PdRh₂Se₄ in Fd3̄m, #227 was studied in r2SCAN+rVV10, where its B0 equals 114 GPa.
Fe₅Cr(PO₄)₆ in R3, #146 was studied in r2SCAN+U, where its B0 equals 157 GPa.